{"formula": "ordered InP0.5As0.5", "sg": "P-3m1", "case": "P-3m1 ordering, 25% unlike pairs", "xc": "PBEsol", "average DOS within approximately ±0.4 eV of the Fermi level [states/eV per atom]": 0.396, "energy difference ΔE with respect to the P-3m1 arrangement having 12% dissimilar-atom pairs [meV per atom]": -1.033}
{"formula": "Pb4Ge7C5", "sg": "Pm", "case": "at p = 10 GPa", "xc": "PBEsol", "average DOS within approximately ±0.4 eV of the Fermi level [states/eV per atom]": 0.269}
{"formula": "TaMo2VSe8", "sg": "P3m1", "xc": "mBEEF", "average DOS within approximately ±0.4 eV of the Fermi level [states/eV per atom]": 0.179, "spin polarization near the Fermi level [%]": 4.61, "maximum local spin moment [μ_B]": 1.319}
{"formula": "Zn2SbTi3O8", "sg": "R-3m", "case": "biaxially strained by +2% in the (10-10) plane, cell otherwise fixed", "xc": "PBEsol", "average DOS within approximately ±0.4 eV of the Fermi level [states/eV per atom]": 0.376, "total energy per atom referenced to zero strain [meV per atom]": 8.438, "mean in-plane stress σ∥ (positive = tensile) [GPa]": 4.914}
{"formula": "Ag3Ni12Co", "sg": "P4/mmm", "xc": "r²SCAN", "average DOS within approximately ±0.4 eV of the Fermi level [states/eV per atom]": 1.089, "spin polarization near the Fermi level [%]": -71.05, "isotropic shear modulus μ (Hill approximation) [GPa]": 78.84, "isotropic Young's modulus in the Voigt–Reuss–Hill (VRH) scheme [GPa]": 207.2, "second-order elastic constant C11 [GPa]": 249.3, "second-order elastic constant C12 [GPa]": 150.5}
{"formula": "Pt2AgCo3Sb6", "sg": "R-3", "xc": "OFR2", "average DOS within approximately ±0.4 eV of the Fermi level [states/eV per atom]": 0.598}
{"formula": "MnMg6As2", "sg": "P-62c", "xc": "PBEsol", "remark": "not the ground state", "average DOS within approximately ±0.4 eV of the Fermi level [states/eV per atom]": 0.603, "spin polarization near the Fermi level [%]": -66.74, "maximum local spin moment [μ_B]": 3.508, "energy difference ΔE with respect to the P-62m arrangement having 50% dissimilar-atom pairs [meV per atom]": 45.40}
{"formula": "dimanganese boride", "sg": "Fddd", "xc": "r²SCAN", "average DOS within approximately ±0.4 eV of the Fermi level [states/eV per atom]": 0.934}
{"formula": "Fe3B", "sg": "Pnma", "case": "-1% biaxial strain in the (010) plane", "xc": "r²SCAN", "average DOS within approximately ±0.4 eV of the Fermi level [states/eV per atom]": 0.459, "spin polarization near the Fermi level [%]": -37.36, "maximum local spin moment [μ_B]": 2.695}
{"formula": "Fe2NbSr3Se9", "sg": "P-3m1", "xc": "r²SCAN", "average DOS within approximately ±0.4 eV of the Fermi level [states/eV per atom]": 0.567, "spin polarization near the Fermi level [%]": -28.53, "maximum local spin moment [μ_B]": 3.372}
{"formula": "Co4TiZr3Ge4", "sg": "Pm", "case": "[100] axis strained uniaxially by +1.6%", "xc": "LDA", "average DOS within approximately ±0.4 eV of the Fermi level [states/eV per atom]": 0.739}
{"formula": "Pt3VSe6Te2", "sg": "P3m1", "case": "[11-20] axis strained uniaxially by -2%", "xc": "SCAN+rVV10", "remark": "doubtful: the cells may differ in a second way, such as a distortion that only some of them made, so their differences needn't come from the stated change", "average DOS within approximately ±0.4 eV of the Fermi level [states/eV per atom]": 0.289}
{"formula": "NiK4O4", "sg": "C2/m", "case": "FM ordering", "xc": "rev-vdW-DF2", "average DOS within approximately ±0.4 eV of the Fermi level [states/eV per atom]": 0.665, "spin polarization near the Fermi level [%]": -80.51, "maximum local spin moment [μ_B]": 0.812}
{"formula": "La4Pd3Rh", "sg": "P-1", "xc": "HSE06", "average DOS within approximately ±0.4 eV of the Fermi level [states/eV per atom]": 0.571}
{"formula": "HgAgAu5Pd2", "sg": "P-1", "case": "P-1 ordering, 100% unlike pairs", "xc": "r2SCAN-L", "average DOS within approximately ±0.4 eV of the Fermi level [states/eV per atom]": 0.330}
{"formula": "HgInGa4Se8", "sg": "P-42m", "case": "+1% biaxial strain in the (001) plane", "xc": "PBEsol", "average DOS within approximately ±0.4 eV of the Fermi level [states/eV per atom]": 0.279}